Calculated properties

hydroxylated wurtzite ZnO(0001) surface with 5.6 OH per nm² in bridge sites, surface O atom (bonded to H and Zn, and to Sn of the adsorbate; donating an H bond to O; 0.6 Å above the adsorbate-free surface's top heavy atom) beside the adsorbed product of the step O-H* + SnBr4 → O-SnBr3* + HBr, coverage 0.92 × 10¹⁴ cm⁻²
functional: r2SCAN+rVV10
remark: the slab has an unscreened polarization field; the product may have lower forms
O–H bond length: 1.02 Å
O–Zn bond length: 2.04 Å
oxygen–tin bond distance to the adsorbate: 2.00 Å
hydrogen-bond distance from the donated H to the O acceptor: 1.60 Å

bare Cu(111) slab, O atom (in OH; bonded to H, and to 3 Cu of the surface) of the adsorbed product of the step H2O → OH* + H* (H2O dissociates at a bond to H), coverage 1.14 × 10¹⁴ cm⁻²
functional: r2SCAN+rVV10
remark: the product may have lower forms
O–H bond length: 0.96 Å
O(adsorbate)-Cu(surface) bond distance: 2.00 Å
Δz above the uppermost heavy atom of the adsorbate-free surface: 1.3 Å

Si₀.₅Ge₀.₅(100) with Si–OH and Ge–H on every dimer, alternating sides along the dimer row, surface O atom (bonded to H, and to Si of the adsorbate; donating an H bond to O; 0.2 Å above the adsorbate-free surface's top heavy atom) beside reacted SiHMe3 (split into C3H10OSi (with OH from the slab, with no bond to the surface) and H (on Si)), coverage 0.82 × 10¹⁴ cm⁻²
functional: r2SCAN+rVV10
remark: one random arrangement of the alloy; other products may be lower
O–H bond length: 0.97 Å
oxygen–silicon bond distance to the adsorbate: 1.65 Å
hydrogen-bond distance from the donated H to the O acceptor: 1.88 Å

amorphous SiO2 with 2.1 OSiMe3 and 2.1 OH per nm², O atom (in C11H20O2; bonded to H and C; donating an H bond to O) of reacted 2,2,6,6-tetramethyl-3,5-heptanedione (enol) (turned into C12H23O2 (with CH3 from the slab, on Si)), coverage 0.69 per nm²
functional: r2SCAN+rVV10
remark: one small patch, and a learned potential made the glass; the surface is metastable, as it has a lower form; other products may be lower
O–H bond length: 0.98 Å
O–C bond length: 1.36 Å
hydrogen-bond distance from the donated H to the O acceptor: 1.80 Å
Δz above the uppermost heavy atom of the adsorbate-free surface: 1.8 Å

bixbyite Y₂O₃ exposing an adsorbate-free (111) plane, surface O atom (bonded to H and 3 Y; 0.2 Å above the adsorbate-free surface's top heavy atom) beside reacted hexafluoroacetylacetone (enol) (split into C5HF6O2 (on Y) and H (on O)), coverage 0.52 × 10¹⁴ cm⁻²
functional: r2SCAN+rVV10
remark: other products may be lower
O–H bond length: 0.96 Å
min. O-Y bond distance: 2.40 Å
maximum O–Y bond length: 2.41 Å

hydroxylated anatase TiO2(001), with 4.7 terminal OH per nm², surface O atom (bonded to H and 2 Ti; 0.9 Å below the adsorbate-free surface's top heavy atom) beside reacted MeSO3H (split into CH3O3S (on Ti) and H (on O)), coverage 0.78 per nm²
functional: r2SCAN+rVV10
remark: the real surface's full reconstruction is left out; other products may be lower
O–H bond length: 0.97 Å
min. O-Ti bond distance: 1.95 Å
maximum O–Ti bond length: 2.49 Å

(1̄11) face of monoclinic-phase HfO₂ hydroxylated to 2.3 terminal and 2.3 bridging OH nm⁻² with 2.3 coadsorbed H₂O nm⁻², surface O atom (bonded to H and Hf, and to Zn of the adsorbate; level with the adsorbate-free surface's top heavy atom) beside the adsorbed product of the step O-H* + ZnEt2 → O-ZnEt* + C2H6, coverage 0.76 × 10¹⁴ cm⁻²
functional: r2SCAN+rVV10
remark: the product may have lower forms
O–H bond length: 0.96 Å
O–Hf bond length: 2.12 Å
oxygen–zinc bond distance to the adsorbate: 1.96 Å

amorphous Ta₂O₅ with 4.7 OH groups/nm², surface O atom (bonded to H and Ta, and to Al of the adsorbate; 2.3 Å below the adsorbate-free surface's top heavy atom) beside the adsorbed product of the step O-H* + O-AlMe2* → (O)2AlMe* + CH4 (earlier: AlMe3 monomer binds at O-H and loses Me as CH4), coverage 0.79 × 10¹⁴ cm⁻²
functional: r2SCAN+rVV10
remark: one small patch, and a learned potential made the glass; the surface is metastable, as it has a lower form; the product may have lower forms
O–H bond length: 0.96 Å
O–Ta bond length: 2.21 Å
oxygen–aluminum bond distance to the adsorbate: 1.82 Å

GaN(0001) with three OH and one H₂O per four outermost Ga atoms, one on each, surface O atom (bonded to H and Ga; accepting 2 H bonds from O, donating an H bond to F; 0.1 Å below the adsorbate-free surface's top heavy atom) beside reacted MoF6 (turned into F6MoO (with O from the slab, on Ga)), coverage 0.95 × 10¹⁴ cm⁻²
functional: r2SCAN+rVV10
remark: the slab has an unscreened polarization field; the surface is metastable, as it has a lower form; other products may be lower
O–H bond length: 0.97 Å
O–Ga bond length: 1.84 Å
length of the shortest hydrogen bond accepted from O (H to acceptor): 1.67 Å
hydrogen-bond distance from the donated H to the F acceptor: 1.74 Å

hydroxyl-covered monoclinic ZrO₂(1̄11) with a bridging OH density of 4.5 × 10¹⁴ cm⁻², surface O atom (bonded to H and Zr, and to Hf of the adsorbate; 0.3 Å above the adsorbate-free surface's top heavy atom) beside intact adsorbed Hf(NEtMe)4, coverage 0.75 × 10¹⁴ cm⁻²
functional: r2SCAN+rVV10
remark: at best metastable, as a reacted form is lower; a bond of the surface opens
O–H bond length: 0.96 Å
O–Zr bond length: 2.15 Å
oxygen–hafnium bond distance to the adsorbate: 2.17 Å